Simulation summary

formula	symmetry	case	theory	remark	result	observed
Rb3Li3ZnCd2S6	F222	-	r2SCAN meta-GGA	-	volume 23.4 Å³ per atom	-
UFeGe	P21/m	-	PBEsol+SOC	-	density of states within about 0.4 eV of the Fermi level 1.519 states/eV per atom; largest spin moment on one atom 1.163 μB; largest orbital moment on one atom, in size 1.220 μB	-
tetragonal Ir2PdSi2	P4/mbm	-	DFT (PBEsol)	without LO-TO splitting	highest zone-center phonon 496 cm⁻¹	-
In2GaTe3	I4/mmm	-	MACE-MPA-0 (machine-learned potential)	-	bulk modulus 40 GPa	-
rhombohedral F6PdSr	R-3m	(11-20) slab, 7.3 Å film	TASK	-	ionization energy 8.87 eV	-
Pt6CuIn	P4/mmm	neutral Pt vacancy (next to 4 Cu and 8 Pt), 32-atom cell	r2SCAN meta-GGA	-	mean outward shift of the defect site's first shell of neighbours -0.052 Å; largest shift of a host atom 0.067 Å	-
monoclinic AgGa2Sc2	C2/m	(010) slab, 8.5 Å film	DFT-LDA	doubtful: it includes the strain energy of another functional's geometry	surface energy 1.62 J/m²	-
TaIrCo	P63/mmc	(10-10) surface, 3.7 Å film	N12	-	density of states within about 0.2 eV of the Fermi level 0.915 states/eV per atom	-
tetragonal CeIr2Sn2	P4/nmm	(100) slab, 6.6 Å film	DFT (PBEsol)	-	work function 3.81 eV	-
trigonal O9Pb3Sn2Ti	P3m1	neutral missing lead atom (v_Pb) (site 1 of 3), 30-atom cell	DFT (PBEsol)	doubtful: the cell isn't fully relaxed	net spin moment of the cell 1.739 μB; largest spin moment on one atom 0.128 μB	-
hexagonal CoZnZr	P-62m	(10-10) slab, 11.7 Å film	rVV10	doubtful: it includes the strain energy of another functional's geometry	surface energy 2.07 J/m²	-
KBaSb	P63/mmc	-	HSE03	-	calculated widest gap near the Fermi level 0.688 eV; calculated gap between filled and empty levels 0.688 eV	-
tetragonal As4BeMgSn2	I-4	-	MACE-MPA-0 (machine-learned potential)	-	bulk modulus 59 GPa	-
hexagonal CdO	P63/mmc	(0001) slab, 9.5 Å film	WC	doubtful: it includes the strain energy of another functional's geometry	surface energy 0.55 J/m²	CdO (Fm-3m): mean surface energy = 0.5 J/m² (rough surface enthalpy from heat of dissolution of powder, heat of solution calorimetry)
tetragonal As2HfMnO8	I-4m2	neutral manganese on the arsenic site (Mn_As) (site 2 of 2), 36-atom cell	LDA+U	not the ground state	net spin moment of the cell 17 μB; largest spin moment on one atom 4.635 μB	-
cubic Rh7Ti	Fm-3m	neutral rhodium on the titanium site (Rh_Ti), 32-atom cell, Ti-rich	rSCAN	doubtful: it includes the strain energy of another functional's geometry	formation energy 3.34 eV	-
Co2Pt2Ni3	R3m	-	DFT (PBEsol)	-	volume 12.1 Å³ per atom	-
tetragonal MgN4Zr3	I4/mmm	(100) slab, 4.5 Å film	HISS	-	work function 1.82 eV	-
tetragonal AgCu2Mg	I4/mmm	(100) slab, 9.6 Å film	DFT-LDA	-	density of states within about 0.2 eV of the Fermi level 0.422 states/eV per atom	-
tetragonal Ca2Ge3InIr4	P-4m2	-	r2SCAN meta-GGA	-	lattice constant a 4.208 Å; lattice constant c 10.55 Å	-
YWO4	C2/c	neutral O vacancy (3-fold site), 24-atom cell	HISS	doubtful: the average over energy may be far from the value at the Fermi level itself, and can even change the other way	density of states within about 0.4 eV of the Fermi level 0.076 states/eV per atom	-
pyrite-type P2Pt	Pa-3	arsenic dopant on a phosphorus site (As_P), 1 in 32	PET-OMat-S (machine-learned potential)	-	substitution energy 0.46 eV	-
rhombohedral La2ScY	R3m	-	HSE06 hybrid DFT	doubtful: it includes the strain energy of another functional's geometry	formation energy 0.09 eV per atom	-
cubic Al12Mo	Im-3	-	MS2	-	density of states within about 0.4 eV of the Fermi level 0.323 states/eV per atom	-
monoclinic C5V2Zr3	C2/m	neutral missing zirconium atom (Va_Zr) (site 2 of 2), 30-atom cell	DFT (PBEsol)	-	density of states within about 0.4 eV of the Fermi level 0.321 states/eV per atom	-
cubic CoH6KRb2	Fm-3m	(110) slab, 11.7 Å film	r2SCAN meta-GGA	-	ionization energy 2.84 eV	-
tetragonal Ba2CoGe2O7	P-421m	neutral cobalt on the germanium site (Co_Ge), 24-atom cell	DFT (PBEsol)	doubtful	calculated widest gap near the Fermi level 0.300 eV	-
tetragonal Nb5S2	I4/mmm	(110) slab, 4.7 Å film	DFT (PBEsol)	-	work function 4.02 eV	-
tetragonal Br4CsInK2	I4/mmm	-	r2SCAN-L	-	formation energy -1.69 eV per atom	-
Ni3Sn7	Im-3m	neutral Sn vacancy (7-fold site), 40-atom cell, Sn-rich	DFT (PBEsol)	doubtful	formation energy -0.01 eV	-
Ta5Rh	P4/mmm	-	r2SCAN meta-GGA	-	density of states within about 0.2 eV of the Fermi level 0.773 states/eV per atom	-
rhombohedral CaO8P2Sr2	R-3m	-	HSE06 hybrid DFT	-	calculated widest gap near the Fermi level 7.423 eV; calculated gap between filled and empty levels 7.423 eV	-